{"formula": "dissociation of adsorbed CH3OH into adsorbed CH2OH and H on the N/Ti-terminated TiN(100) surface", "xc": "optB88-vdW//rev-vdW-DF2", "remark": "the same calculation in rev-vdW-DF2 missed its lab check", "activation barrier from the adsorbed reactant [eV]": 1.59, "energy of the transition state relative to the gas-phase reactant [eV]": 0.80}
{"formula": "GaCl3 adsorbed on the clean RuAl(110) surface", "case": "coverage 1.00 per nm², reacted: split into GaCl (on Ru) and 2 × Cl (on Al and Ru), 2 Ga-Cl bonds opened", "xc": "vdW-DF2", "shortest bond from adsorbate Ga to surface Ru [Å]": 2.46}
{"formula": "HfF4 (100)", "case": "ligand transfer F* + GeCl4 → Cl* + GeFCl3, which hands Cl to a top Hf atom (originally bonded to 6 F), 1.52 nm² cell", "xc": "transition-state theory on r2SCAN+rVV10", "remark": "this method missed its lab check on barriers; the products lie above the transition state", "log10 of the rate of crossing the barrier in s⁻¹ (from the gas at 1 Torr, per free site, 150 °C)": -1.0, "log10 of the rate of crossing the barrier in s⁻¹ (from the gas at 1 Torr, per free site, 250 °C)": -0.8, "log10 of the rate of crossing the barrier in s⁻¹ (from the gas at 1 Torr, per free site, 350 °C)": -0.6, "log10 of the rate constant of crossing the barrier in s⁻¹ (from the adsorbed state, 150 °C)": 3.9, "log10 of the rate constant of crossing the barrier in s⁻¹ (from the adsorbed state, 250 °C)": 5.4, "log10 of the rate constant of crossing the barrier in s⁻¹ (from the adsorbed state, 350 °C)": 6.4}
{"formula": "Pt2CdZn", "sg": "P4/mmm, tetragonal", "xc": "GGA-PBEsol", "remark": "not checked against measurements", "squared Drude plasma energy (along a) [eV²]": 43.3, "squared Drude plasma energy (along c) [eV²]": 62.7}
{"formula": "inward migration of atomic hydrogen at the (110) surface of tungsten", "case": "1.8 H atoms/nm², from its most stable site on the surface to that up to 2.15 Å deep", "xc": "r2SCAN+rVV10 on rescaled rev-vdW-DF2 geometries", "overall barrier (without zero-point energy) [eV]": 1.86}
{"formula": "Zn-doped tetragonal (P42/nmc) Hf0.5Zr0.5O2 with Zn on 3.12% of cation sites and compensating vacancies on 1.56% of O sites", "case": "clamped to the polar phase's (001) plane at -2% biaxial strain, in its own lowest orientation, one quasi-random Zr16Hf15ZnO63 cell", "xc": "r2SCAN+rVV10", "remark": "not checked against measurements", "mean optical permittivity": 4.89}
{"formula": "gaseous WFCl3⁻", "case": "quartet, anion of: trichlorofluorotungsten", "xc": "ωB97M-V//ωB97X-D3(BJ)", "remark": "the doublet is spin-contaminated, so the true gap may differ much", "electronic energy of the doublet relative to the quartet [eV]": 0.26}
{"formula": "Br/Ir(111) with 15.7 Br atoms nm⁻² adsorbed on the originally clean surface", "case": "removal of one surface atom as IrBr2(g), 0.76 nm² cell", "xc": "r2SCAN+rVV10", "remark": "not checked against measurements; a rebuilt layer, which a real surface needn't reach; an upper bound", "removal energy (at the easiest site found, with any ligands taken from the surface) [eV]": 3.69}
{"formula": "4H-SiC", "sg": "P6_3mc, hexagonal", "case": "N-O pair (N_i–O_i), 4H polytype, charge +1, Cs symmetry, local vibrational mode: the 2nd highest of 5 found about its light atoms", "xc": "r²SCAN", "harmonic wavenumber [cm-1]": 1109, "harmonic wavenumber (¹⁵N in place of ¹⁴N at the defect's N) [cm-1]": 1102, "harmonic wavenumber (¹⁸O in place of ¹⁶O at the defect's O) [cm-1]": 1096, "harmonic wavenumber (¹³C in place of ¹²C at a C 1.45 Å from the defect's O) [cm-1]": 1091}
{"formula": "SiH2N(C(CH3)(NCH3))(CH3)* → Me-amd* + SiH2* on the Si-terminated CoSi2(111) surface", "case": "Me-amd: N,N'-dimethylacetamidinate", "xc": "r2SCAN+rVV10//rev-vdW-DF2", "remark": "the same calculation in rev-vdW-DF2 missed its lab check", "activation barrier from the adsorbed reactant [eV]": 0.67}
{"formula": "hydrogen-free a-SiOC containing 9 at.% carbon (Si42C10O64 cell)", "case": "reaction Si-C + H2O → Si-OH + H-C of one molecule with one Si-C bond, at one 2.05 Å bond picked for a low transition state, with the attacked Si bonded to 2 O and 2 C, and the leaving C to 4 Si at angles of 100°, 101° and 113° to the bond, with the molecule beside it, before it reacts", "xc": "r2SCAN+rVV10", "remark": "the glass is a bond-switching model", "Bader charge of the attacked Si [e]": 2.95, "Bader charge of the leaving C [e]": -2.65, "Bader charge of the molecule's O [e]": -1.22, "Bader charge of the transferred H [e]": 0.62}
{"formula": "monoclinic HfO2", "sg": "P2_1/c, monoclinic", "case": "H-N pair (H_i–N_i), net spin 0 μB at charge +2 and 1 μB at charge +1, in a metastable form at charge +1", "xc": "DD-r2SCAN", "remark": "one charge is never the lowest (negative U)", "mass-weighted displacement ΔQ between the charge states (+2/+1) [amu^½ Å]": 2.69, "largest displacement of an atom between the charge states (+2/+1) [Å]": 0.19}
{"formula": "initially bare a-Al2O3 with 5.4 HF adsorbed per nm²", "case": "1.11 nm² cell", "xc": "r2SCAN+rVV10", "remark": "a rebuilt layer, which a real surface needn't reach; one patch of a glass that a learned potential made; the slab may be too thin", "shift of the vacuum level from the unmodified surface (against the potential deep in the slab) [eV]": -0.91}
{"formula": "OH adsorbed on Hf/N-terminated HfN(100)", "case": "1.03 nm² cell", "xc": "rev-vdW-DF2", "remark": "not checked against measurements; the surface itself rearranges; lies above a mixture of thinner and denser layers in rev-vdW-DF2; the program warned about an electronic state", "mean formation energy per adsorbate (10.7 per nm², against H2O(g) and H2(g)) [eV]": -1.73}
{"formula": "F-terminated Si(111) with one F per top-layer Si atom", "case": "etch step (*Si)3SiF + F2(g) → (*Si)2SiF2 + *SiF (F2 breaking the Si-Si back bond), 1.15 nm² cell", "xc": "RPBE//r2SCAN+rVV10", "remark": "not checked against measurements", "reaction energy (from the separated reactants to the product) [eV]": -5.57}
{"formula": "reaction CF3C(O)2CHC(CF3)O* → hfac* + O* on Rh(111)", "case": "hfac: hexafluoroacetylacetonate", "xc": "rev-vdW-DF2", "remark": "this method missed its lab check", "activation barrier from the adsorbed reactant [eV]": 0.26}
{"formula": "low-density amorphous InGaZnO4 (5.24 g/cm³)", "case": "O atom (bonded to 1 In, 1 Ga and 1 Zn; 3.26 Å from the defect) at interstitial H (charge +1; as a hydroxyl; nearest metals Zn at 2.6 Å, Zn at 2.6 Å, In at 2.8 Å, In at 2.9 Å and Ga at 3.2 Å)", "xc": "LAK on r2SCAN geometries", "remark": "such values missed their lab check; a learned potential made the glass", "quadrupole coupling C_Q of ¹⁷O [MHz]": -4.94}
{"formula": "bixbyite In2O3", "case": "Ru on the In site (Ru_In), charge +2, spin 3/2, on the In site with 6 O at a mean 2.18 Å, about S6 symmetry, nucleus: O with 4 In at 2.11 to 2.25 Å, 4.01 Å from the atom with the most spin, mean of 6 alike", "xc": "PBEsol on HSE06 geometries", "isotropic ¹⁷O hyperfine coupling a [MHz]": -0.78, "axial ¹⁷O hyperfine coupling b (A∥ = a + 2b) [MHz]": -0.44, "quadrupole coupling eQVzz/h of ¹⁷O [MHz]": 1.63, "net spin on the atom (in its Voronoi cell) [electrons]": 0.008}
{"formula": "AlMe2Cl adsorbed on θ-TaN(0001), with a full layer of NH in the places of the next N", "case": "coverage 1.12 per nm², intact", "xc": "vdW-DF2", "remark": "not checked against measurements; an idealized termination; counts from the monomer, though the vapour can be largely dimers", "adsorption energy (negative if bound) [eV]": -0.67}
{"formula": "gas-phase ion-pair formation e⁻ + MoCpH2 → MoCpH⁺ + H⁻ + e⁻", "xc": "ωB97M-V//ωB97X-D3(BJ)", "remark": "not checked against measurements", "thermochemical threshold energy at 0 K [eV]": 8.37}
{"formula": "silylating agent trimethylchlorosilane adsorbed on unpassivated tantalum (110)", "case": "coverage 0.81 per nm², reacted: split into SiC3H9 (on Ta) and Cl (on Ta), 1 Si-Cl bond opened", "xc": "rev-vdW-DF2", "remark": "the same calculation in r2SCAN+rVV10 missed its lab check; other products may be lower", "reactive adsorption energy from the gas (negative if exothermic) [eV]": -2.51}
{"formula": "anatase TiO2", "sg": "I41/amd", "case": "Ag on Ti's site", "xc": "DD-RSH-CAM", "remark": "less sure for a partly filled d or f shell", "transition level above valence band (-2/-3) [eV]": 3.08, "transition level below conduction band (-2/-3) [eV]": 1.58}
{"formula": "the reaction cyclo[CH(Si)CHCHCHCH]* → (Cp)* + Si* on Ni/Si-terminated NiSi(111)", "xc": "optB88-vdW//rev-vdW-DF2", "remark": "not checked against measurements", "reaction energy (each species adsorbed separately) [eV]": -0.51}
{"formula": "one Li atom on free-standing pristine monolayer 1H-WSe2, at 4% biaxial tension", "xc": "rev-vdW-DF2 on r2SCAN+rVV10 geometries", "remark": "not checked against measurements", "barrier to pass through the sheet from where it lands [eV]": 2.60}
{"formula": "dissociative attachment of a free electron to MoClBr3 (gas phase, products MoClBr2⁻ and Br)", "xc": "CCSD(T)//ωB97X-D3(BJ)", "remark": "not checked against measurements; some of this molecule's thresholds have a large triples correction", "thermochemical threshold energy at 0 K [eV]": 0.14}
{"formula": "CH3(ads) on Cu(111)", "xc": "rev-vdW-DF2", "zero-point energy change on adsorption [eV]": 0.11, "net Bader charge on the adsorbate [e]": -0.30, "work function change on adsorption (one adsorbate per 0.9 nm²) [eV]": -0.35, "highest harmonic wavenumber of the adsorbate [cm-1]": 2922}
{"formula": "GaP", "sg": "F-43m", "case": "in tension along [100], other stresses relaxed", "xc": "r²SCAN", "strain energy (at 1% tensile strain) [meV/atom]": 0.7, "strain energy (at 2.5% tensile strain) [meV/atom]": 4.2, "strain energy (at 5% tensile strain) [meV/atom]": 17.1, "strain energy (at 7.5% tensile strain) [meV/atom]": 38.8, "strain energy (at 10% tensile strain) [meV/atom]": 69.2, "strain energy (at 12.5% tensile strain) [meV/atom]": 108.0}
{"formula": "terminal O atom attached to only one Al near the a-Al2O3/monolayer WSe2 heterointerface", "case": "1.0 Å into the amorphous Al2O3 from interface 2", "xc": "TASK", "remark": "one site in one model; shallow levels aren't counted; a nearby site is lower; a lower state of another sort isn't counted; the defect moves or rebonds away from this site", "stable charge across the gap of monolayer WSe2 [e]": -1}
{"formula": "amorphous SiO2 with 4.1 OH per nm²", "case": "(tert-butyl)phosphine adsorbed, 1.45 nm² cell, gas at 10 Pa", "xc": "transition-state theory on rev-vdW-DF2//r2SCAN+rVV10", "remark": "not checked against measurements; one patch of a glass that a learned potential made; the slab has a lower form", "log10 of the equilibrium fractional coverage by the intact molecule, ignoring reactions (250 °C)": -5.7}
{"formula": "In-Ga-Zn oxide (amorphous, 1:3:2 metal atomic ratio)", "case": "Zn atom (neighbours O at 1.87, 1.96, 2.05 and 2.08 Å; nearest metal Ga at 2.79 Å; 2.65 Å from the defect) at interstitial H (charge +1; as a hydroxyl; nearest metals Ga at 2.5 Å, Zn at 2.6 Å, Zn at 2.6 Å, Zn at 2.7 Å and Zn at 2.7 Å)", "xc": "HSE06 on r2SCAN geometries", "remark": "such values missed their lab check; a learned potential made the glass", "quadrupole coupling C_Q of ⁶⁷Zn [MHz]": -30.1, "field-gradient asymmetry η": 0.20}
{"formula": "cubic Sc2O3", "case": "F on the O site (F_O)", "xc": "HSE", "remark": "a charge may not be stable; this method missed its lab check on levels", "zero phonon line (hole capture at charge 0) [eV]": 5.38, "relaxation energy (hole capture at charge 0) [eV]": 1.18, "mean phonon energy (hole capture at charge 0) [meV]": 61, "lower bound on the Huang Rhys factor (hole capture at charge 0)": 19.2, "classical barrier to nonradiative capture (hole capture at charge 0) [eV]": 3.76, "emission peak if radiative (hole capture at charge 0) [eV]": 4.21}
{"formula": "ZnSe", "sg": "F-43m", "case": "slip by 1/6[11-2] on (111), in the glide set, under 2% compressive biaxial strain in the plane", "xc": "r²SCAN", "slip vector length [Å]": 2.267}